With r²SCAN + spin-orbit coupling + Boltzmann transport with a constant relaxation time, we obtain for AuTe₂I [Pmma] (r2SCAN-relaxed structure, b < c < a) (remark: the same calculation in r2SCAN missed its lab check on Hall coefficients for a constant mean free path; without dispersion, so weakly bound layers or chains may lie too far apart; its Fermi surface is small, so slight doping could change this greatly; so anisotropic that a polycrystal's value can lie far from the mean) an ordinary Hall effect (OHE) coefficient in a weak a-axis magnetic field at 295 K (negative for electrons) of 80.6 ×10⁻¹⁰ m³/C, a 295 K ordinary Hall coeff. (low field, B along b, − for electrons, + for holes) of -391 ×10⁻¹⁰ m³/C, a R$_H$ (ordinary, B → 0, B ∥ c, T = 295 K, negative if electron-like) of -88.9 ×10⁻¹⁰ m³/C and an orientation-averaged normal Hall coefficient at 295 K (low field, negative for n-type conduction) of -133 ×10⁻¹⁰ m³/C.
With LAK + Boltzmann transport with a constant relaxation time, we obtain for CaNi$_2$Zn$_3$ [P6/mmm] (r2SCAN structure) (remark: the same calculation in r2SCAN missed its lab check on Hall coefficients for a constant mean free path; may not be converged; so anisotropic that a polycrystal's value can lie far from the mean) an ordinary Hall effect (OHE) coefficient in a weak a-axis magnetic field at 295 K (negative for electrons) of 2.10 ×10⁻¹⁰ m³/C, a R$_H$ (ordinary, B → 0, B ∥ c, T = 295 K, negative if electron-like) of 5.50 ×10⁻¹⁰ m³/C and an orientation-averaged normal Hall coefficient at 295 K (low field, negative for n-type conduction) of 3.24 ×10⁻¹⁰ m³/C.
Calculations on Ni$_2$Zn$_3$Si [Fd$\bar{3}$m] (r2SCAN structure) with LAK + Boltzmann transport with a constant mean free path (remark: the same calculation in r2SCAN missed its lab check) yield an ordinary Hall coefficient R$_0$ in the weak-field limit at 295 K (negative for electron-like carriers) of 2.20 ×10⁻¹⁰ m³/C.
With LAK + Boltzmann transport with a constant relaxation time, we obtain for α-ThSi2-type lanthanum disilicide [I4$_1$/amd] (r2SCAN structure) (remark: the same calculation in r2SCAN missed its lab check on Hall coefficients for a constant mean free path) an ordinary Hall effect (OHE) coefficient in a weak a-axis magnetic field at 295 K (negative for electrons) of -1.99 ×10⁻¹⁰ m³/C, a R$_H$ (ordinary, B → 0, B ∥ c, T = 295 K, negative if electron-like) of 1.08 ×10⁻¹⁰ m³/C and an orientation-averaged normal Hall coefficient at 295 K (low field, negative for n-type conduction) of -0.967 ×10⁻¹⁰ m³/C.
Calculations on trinickel silicide (Ni$_3$Si) [Pm$\bar{3}$m] with RPBE + Boltzmann transport with electron-phonon scattering (remark: the same calculation in r2SCAN missed its lab check on Hall coefficients for a constant mean free path) yield an ordinary Hall coefficient R$_0$ in the weak-field limit at 295 K (negative for electron-like carriers) of -13.8 ×10⁻¹⁰ m³/C and a phonon-limited Hall mobility μ$_H$ at 295 K of 32 cm2/V·s.
Calculations on CsCl-type HfRh (r2SCAN structure) with r²SCAN + Boltzmann transport with a constant relaxation time (remark: this method missed its lab check on Hall coefficients for a constant mean free path; the lattice has imaginary phonons at 295 K in one or more functionals) yield an ordinary Hall coefficient R$_0$ in the weak-field limit at 295 K (negative for electron-like carriers) of -0.654 ×10⁻¹⁰ m³/C.
With PBEsol + Boltzmann transport with a constant relaxation time, we obtain for YRh$_5$ [P6/mmm] (r2SCAN structure) (remark: the same calculation in r2SCAN missed its lab check on Hall coefficients for a constant mean free path) an ordinary Hall effect (OHE) coefficient in a weak a-axis magnetic field at 295 K (negative for electrons) of 1.11 ×10⁻¹⁰ m³/C, a R$_H$ (ordinary, B → 0, B ∥ c, T = 295 K, negative if electron-like) of 0.915 ×10⁻¹⁰ m³/C and an orientation-averaged normal Hall coefficient at 295 K (low field, negative for n-type conduction) of 1.04 ×10⁻¹⁰ m³/C.
With LAK + Boltzmann transport with a constant relaxation time, we obtain for NaCl-type lutetium monobismuthide (r2SCAN structure) (remark: the same calculation in r2SCAN missed its lab check on Hall coefficients for a constant mean free path; without dispersion, so weakly bound layers or chains may lie too far apart; the mean Hall coefficient's sign depends on the scattering that is assumed) an ordinary Hall coefficient R$_0$ in the weak-field limit at 295 K (negative for electron-like carriers) of 16.7 ×10⁻¹⁰ m³/C.
With LAK + Boltzmann transport with a constant relaxation time, we obtain for CsCl-type IrAl (r2SCAN structure) (remark: the same calculation in r2SCAN missed its lab check on Hall coefficients for a constant mean free path; the mean Hall coefficient's sign depends on the scattering that is assumed) an ordinary Hall coefficient R$_0$ in the weak-field limit at 295 K (negative for electron-like carriers) of 0.258 ×10⁻¹⁰ m³/C.
Calculations on V$_3$PN [Cmcm] (r2SCAN structure, axes a < c < b) with r²SCAN + Boltzmann transport with a constant relaxation time (remark: this method missed its lab check on Hall coefficients for a constant mean free path) yield an ordinary Hall effect (OHE) coefficient in a weak a-axis magnetic field at 295 K (negative for electrons) of -1.53 ×10⁻¹⁰ m³/C, a 295 K ordinary Hall coeff. (low field, B along b, − for electrons, + for holes) of -3.04 ×10⁻¹⁰ m³/C, a R$_H$ (ordinary, B → 0, B ∥ c, T = 295 K, negative if electron-like) of -4.32 ×10⁻¹⁰ m³/C and an orientation-averaged normal Hall coefficient at 295 K (low field, negative for n-type conduction) of -2.96 ×10⁻¹⁰ m³/C.
Calculations on Sc5Rh2In4 [Pbam] (r2SCAN structure, axes c < a < b) with r²SCAN + Boltzmann transport with a constant relaxation time (remark: this method missed its lab check on Hall coefficients for a constant mean free path; a component's sign depends on the scattering that is assumed; so anisotropic that a polycrystal's value can lie far from the mean) yield an ordinary Hall effect (OHE) coefficient in a weak a-axis magnetic field at 295 K (negative for electrons) of -0.283 ×10⁻¹⁰ m³/C, a 295 K ordinary Hall coeff. (low field, B along b, − for electrons, + for holes) of -0.647 ×10⁻¹⁰ m³/C, a R$_H$ (ordinary, B → 0, B ∥ c, T = 295 K, negative if electron-like) of -5.28 ×10⁻¹⁰ m³/C and an orientation-averaged normal Hall coefficient at 295 K (low field, negative for n-type conduction) of -2.07 ×10⁻¹⁰ m³/C.
With LAK + Boltzmann transport with a constant mean free path, we obtain for MoNiP$_8$ [P$\bar{3}$1c] (r2SCAN structure) (remark: the same calculation in r2SCAN missed its lab check; the mean Hall coefficient's sign depends on the scattering that is assumed) an ordinary Hall effect (OHE) coefficient in a weak a-axis magnetic field at 295 K (negative for electrons) of 10.6 ×10⁻¹⁰ m³/C, a R$_H$ (ordinary, B → 0, B ∥ c, T = 295 K, negative if electron-like) of 83.2 ×10⁻¹⁰ m³/C and an orientation-averaged normal Hall coefficient at 295 K (low field, negative for n-type conduction) of 34.8 ×10⁻¹⁰ m³/C.
Calculations on ZrPdSb [Pnma] (r2SCAN structure, axes b < a < c) with LAK + Boltzmann transport with a constant mean free path (remark: the same calculation in r2SCAN missed its lab check) yield an ordinary Hall effect (OHE) coefficient in a weak a-axis magnetic field at 295 K (negative for electrons) of 11.5 ×10⁻¹⁰ m³/C, a 295 K ordinary Hall coeff. (low field, B along b, − for electrons, + for holes) of 6.39 ×10⁻¹⁰ m³/C, a R$_H$ (ordinary, B → 0, B ∥ c, T = 295 K, negative if electron-like) of 7.62 ×10⁻¹⁰ m³/C and an orientation-averaged normal Hall coefficient at 295 K (low field, negative for n-type conduction) of 8.52 ×10⁻¹⁰ m³/C.
With PBEsol + Boltzmann transport with a constant mean free path, we obtain for YPb$_2$ [Cmcm] (r2SCAN structure, axes c < a < b) (remark: the same calculation in r2SCAN missed its lab check; a component's sign depends on the scattering that is assumed) an ordinary Hall effect (OHE) coefficient in a weak a-axis magnetic field at 295 K (negative for electrons) of -0.532 ×10⁻¹⁰ m³/C, a 295 K ordinary Hall coeff. (low field, B along b, − for electrons, + for holes) of -1.02 ×10⁻¹⁰ m³/C, a R$_H$ (ordinary, B → 0, B ∥ c, T = 295 K, negative if electron-like) of 0.345 ×10⁻¹⁰ m³/C and an orientation-averaged normal Hall coefficient at 295 K (low field, negative for n-type conduction) of -0.402 ×10⁻¹⁰ m³/C.
With LAK + Boltzmann transport with a constant relaxation time, we obtain for ScNi4Sn [F-43m] (r2SCAN structure) (remark: the same calculation in r2SCAN missed its lab check on Hall coefficients for a constant mean free path) an ordinary Hall coefficient R$_0$ in the weak-field limit at 295 K (negative for electron-like carriers) of 2.47 ×10⁻¹⁰ m³/C.
With r²SCAN + Boltzmann transport with a constant relaxation time, we obtain for MgIn$_3$ [Pm$\bar{3}$m] (r2SCAN structure) (remark: this method missed its lab check on Hall coefficients for a constant mean free path; the mean Hall coefficient's sign depends on the scattering that is assumed) an ordinary Hall coefficient R$_0$ in the weak-field limit at 295 K (negative for electron-like carriers) of -0.204 ×10⁻¹⁰ m³/C.
With PBEsol + Boltzmann transport with a constant relaxation time, we obtain for BiReO$_4$ [Cmcm] (r2SCAN structure, axes a < c < b) (remark: the same calculation in r2SCAN missed its lab check on Hall coefficients for a constant mean free path; the mean Hall coefficient's sign depends on the scattering that is assumed; so anisotropic that a polycrystal's value can lie far from the mean; numerically unsure, as it hardly conducts in one direction) an ordinary Hall effect (OHE) coefficient in a weak a-axis magnetic field at 295 K (negative for electrons) of 1.07 ×10⁻¹⁰ m³/C, a 295 K ordinary Hall coeff. (low field, B along b, − for electrons, + for holes) of 0.265 ×10⁻¹⁰ m³/C, a R$_H$ (ordinary, B → 0, B ∥ c, T = 295 K, negative if electron-like) of -0.836 ×10⁻¹⁰ m³/C and an orientation-averaged normal Hall coefficient at 295 K (low field, negative for n-type conduction) of 0.168 ×10⁻¹⁰ m³/C.
With PBEsol + Boltzmann transport with a constant mean free path, we obtain for BaCu$_8$As$_4$ [I4/m] (r2SCAN structure) (remark: the same calculation in r2SCAN missed its lab check; so anisotropic that a polycrystal's value can lie far from the mean) an ordinary Hall effect (OHE) coefficient in a weak a-axis magnetic field at 295 K (negative for electrons) of 4.97 ×10⁻¹⁰ m³/C, a R$_H$ (ordinary, B → 0, B ∥ c, T = 295 K, negative if electron-like) of 2.17 ×10⁻¹⁰ m³/C and an orientation-averaged normal Hall coefficient at 295 K (low field, negative for n-type conduction) of 4.04 ×10⁻¹⁰ m³/C.
Calculations on Zr$_2$Sb [I4/mmm] (r2SCAN structure) with LAK + Boltzmann transport with a constant mean free path (remark: the same calculation in r2SCAN missed its lab check; so anisotropic that a polycrystal's value can lie far from the mean) yield an ordinary Hall effect (OHE) coefficient in a weak a-axis magnetic field at 295 K (negative for electrons) of 4.12 ×10⁻¹⁰ m³/C, a R$_H$ (ordinary, B → 0, B ∥ c, T = 295 K, negative if electron-like) of 0.657 ×10⁻¹⁰ m³/C and an orientation-averaged normal Hall coefficient at 295 K (low field, negative for n-type conduction) of 2.96 ×10⁻¹⁰ m³/C.
Calculations on fluorite-type lanthanum dihydride [Fm$\bar{3}$m] with r²SCAN + Boltzmann transport with electron-phonon scattering (remark: this method missed its lab check on Hall coefficients for a constant mean free path; may not be converged) yield an ordinary Hall coefficient R$_0$ in the weak-field limit at 295 K (negative for electron-like carriers) of -0.060 ×10⁻¹⁰ m³/C and a phonon-limited Hall mobility μ$_H$ at 295 K of 0.29 cm2/V·s.
Calculations on Hg2Cd [I4/mmm] (r2SCAN structure) with r²SCAN + spin-orbit coupling + Boltzmann transport with a constant mean free path (remark: the same calculation in r2SCAN missed its lab check; the lattice has imaginary phonons at 295 K in one or more functionals; the mean Hall coefficient's sign depends on the scattering that is assumed) yield an ordinary Hall effect (OHE) coefficient in a weak a-axis magnetic field at 295 K (negative for electrons) of 1.21 ×10⁻¹⁰ m³/C, a R$_H$ (ordinary, B → 0, B ∥ c, T = 295 K, negative if electron-like) of 0.471 ×10⁻¹⁰ m³/C and an orientation-averaged normal Hall coefficient at 295 K (low field, negative for n-type conduction) of 0.966 ×10⁻¹⁰ m³/C.
Calculations on TaSiAs [P4/nmm] (r2SCAN structure) with r²SCAN + spin-orbit coupling + Boltzmann transport with a constant relaxation time (remark: the same calculation in r2SCAN missed its lab check on Hall coefficients for a constant mean free path; the mean Hall coefficient's sign depends on the scattering that is assumed) yield an ordinary Hall effect (OHE) coefficient in a weak a-axis magnetic field at 295 K (negative for electrons) of -9.49 ×10⁻¹⁰ m³/C, a R$_H$ (ordinary, B → 0, B ∥ c, T = 295 K, negative if electron-like) of -20.4 ×10⁻¹⁰ m³/C and an orientation-averaged normal Hall coefficient at 295 K (low field, negative for n-type conduction) of -13.1 ×10⁻¹⁰ m³/C.
With HSE06 + Boltzmann transport with a constant mean free path, we obtain for Au$_3$Cd [Pm$\bar{3}$m] (r2SCAN structure) (remark: the same calculation in r2SCAN missed its lab check) an ordinary Hall coefficient R$_0$ in the weak-field limit at 295 K (negative for electron-like carriers) of -0.586 ×10⁻¹⁰ m³/C.
Calculations on SrZn$_2$Ge$_2$ [I4/mmm] (r2SCAN structure) with PBEsol + Boltzmann transport with a constant mean free path (remark: the same calculation in r2SCAN missed its lab check) yield an ordinary Hall effect (OHE) coefficient in a weak a-axis magnetic field at 295 K (negative for electrons) of 6.21 ×10⁻¹⁰ m³/C, a R$_H$ (ordinary, B → 0, B ∥ c, T = 295 K, negative if electron-like) of -1.25 ×10⁻¹⁰ m³/C and an orientation-averaged normal Hall coefficient at 295 K (low field, negative for n-type conduction) of 3.72 ×10⁻¹⁰ m³/C.
Calculations on LaIr$_3$ [R$\bar{3}$m] (r2SCAN structure) with HSE06 + Boltzmann transport with a constant relaxation time (remark: the same calculation in r2SCAN missed its lab check on Hall coefficients for a constant mean free path) yield an ordinary Hall effect (OHE) coefficient in a weak a-axis magnetic field at 295 K (negative for electrons) of 3.79 ×10⁻¹⁰ m³/C, a R$_H$ (ordinary, B → 0, B ∥ c, T = 295 K, negative if electron-like) of 2.58 ×10⁻¹⁰ m³/C and an orientation-averaged normal Hall coefficient at 295 K (low field, negative for n-type conduction) of 3.38 ×10⁻¹⁰ m³/C.
Calculations on Sc$_3$As$_2$ [Pnma] (r2SCAN structure, axes b < a < c) with HSE06 + Boltzmann transport with a constant relaxation time (remark: the same calculation in r2SCAN missed its lab check on Hall coefficients for a constant mean free path; the mean Hall coefficient's sign depends on the scattering that is assumed; so anisotropic that a polycrystal's value can lie far from the mean) yield an ordinary Hall effect (OHE) coefficient in a weak a-axis magnetic field at 295 K (negative for electrons) of -1.26 ×10⁻¹⁰ m³/C, a 295 K ordinary Hall coeff. (low field, B along b, − for electrons, + for holes) of 13.8 ×10⁻¹⁰ m³/C, a R$_H$ (ordinary, B → 0, B ∥ c, T = 295 K, negative if electron-like) of 0.003 ×10⁻¹⁰ m³/C and an orientation-averaged normal Hall coefficient at 295 K (low field, negative for n-type conduction) of 4.19 ×10⁻¹⁰ m³/C.
Calculations on L21 YPd$_2$Sn with RPBE + Boltzmann transport with electron-phonon scattering (remark: the same calculation in r2SCAN missed its lab check on Hall coefficients for a constant mean free path; the lattice has imaginary phonons at 295 K in one or more functionals) yield an ordinary Hall coefficient R$_0$ in the weak-field limit at 295 K (negative for electron-like carriers) of 6.72 ×10⁻¹⁰ m³/C and a phonon-limited Hall mobility μ$_H$ at 295 K of 7.9 cm2/V·s.
With PBEsol + Boltzmann transport with a constant relaxation time, we obtain for LaPdCd [P-62m] (r2SCAN structure) (remark: the same calculation in r2SCAN missed its lab check on Hall coefficients for a constant mean free path) an ordinary Hall effect (OHE) coefficient in a weak a-axis magnetic field at 295 K (negative for electrons) of -3.90 ×10⁻¹⁰ m³/C, a R$_H$ (ordinary, B → 0, B ∥ c, T = 295 K, negative if electron-like) of -1.95 ×10⁻¹⁰ m³/C and an orientation-averaged normal Hall coefficient at 295 K (low field, negative for n-type conduction) of -3.25 ×10⁻¹⁰ m³/C.
Calculations on C36 NbZn$_2$ (r2SCAN structure) with HSE06 + Boltzmann transport with a constant mean free path (remark: the same calculation in r2SCAN missed its lab check; the mean Hall coefficient's sign depends on the scattering that is assumed) yield an ordinary Hall effect (OHE) coefficient in a weak a-axis magnetic field at 295 K (negative for electrons) of 4.37 ×10⁻¹⁰ m³/C, a R$_H$ (ordinary, B → 0, B ∥ c, T = 295 K, negative if electron-like) of -4.76 ×10⁻¹⁰ m³/C and an orientation-averaged normal Hall coefficient at 295 K (low field, negative for n-type conduction) of 1.33 ×10⁻¹⁰ m³/C.
With r²SCAN + spin-orbit coupling + Boltzmann transport with a constant mean free path, we obtain for HfCuSiAs [P4/nmm] (r2SCAN structure) (remark: the same calculation in r2SCAN missed its lab check; a component's sign depends on the scattering that is assumed; so anisotropic that a polycrystal's value can lie far from the mean) an ordinary Hall effect (OHE) coefficient in a weak a-axis magnetic field at 295 K (negative for electrons) of -8.94 ×10⁻¹⁰ m³/C, a R$_H$ (ordinary, B → 0, B ∥ c, T = 295 K, negative if electron-like) of 0.062 ×10⁻¹⁰ m³/C and an orientation-averaged normal Hall coefficient at 295 K (low field, negative for n-type conduction) of -5.94 ×10⁻¹⁰ m³/C.
Calculations on CaAu$_2$Si$_2$ [I4/mmm] (r2SCAN structure) with PBEsol + Boltzmann transport with a constant mean free path (remark: the same calculation in r2SCAN missed its lab check) yield an ordinary Hall effect (OHE) coefficient in a weak a-axis magnetic field at 295 K (negative for electrons) of -0.021 ×10⁻¹⁰ m³/C, a R$_H$ (ordinary, B → 0, B ∥ c, T = 295 K, negative if electron-like) of -0.746 ×10⁻¹⁰ m³/C and an orientation-averaged normal Hall coefficient at 295 K (low field, negative for n-type conduction) of -0.263 ×10⁻¹⁰ m³/C.
Calculations on rutile platinic oxide [P4$_2$/mnm] (r2SCAN structure) with r²SCAN + spin-orbit coupling + Boltzmann transport with a constant mean free path (remark: the same calculation in r2SCAN missed its lab check; it has a gap, or nearly one, in some functional, so may be no metal; the lattice has imaginary phonons at 295 K in one or more functionals; a component's sign depends on the scattering that is assumed) yield an ordinary Hall effect (OHE) coefficient in a weak a-axis magnetic field at 295 K (negative for electrons) of -25.8 ×10⁻¹⁰ m³/C, a R$_H$ (ordinary, B → 0, B ∥ c, T = 295 K, negative if electron-like) of -1.82 ×10⁻¹⁰ m³/C and an orientation-averaged normal Hall coefficient at 295 K (low field, negative for n-type conduction) of -17.8 ×10⁻¹⁰ m³/C.